DFT results

With r2SCAN+rVV10, we obtain for P21/c-phase Hf₀.₅Zr₀.₅O₂ with 12.5% of the cation sites taken by Nb and 6.25% of the anion sites taken by N (stress-free, one quasi-random Hf14Zr14Nb4O60N4 cell) a Q_Bader(Nb), mean of 2.76 e, a Q_Bader(Hf), mean of 2.71 e, a Q_Bader(Zr), mean of 2.67 e, a Q_Bader(O), mean of -1.33 e and a Q_Bader(N), mean of -1.57 e.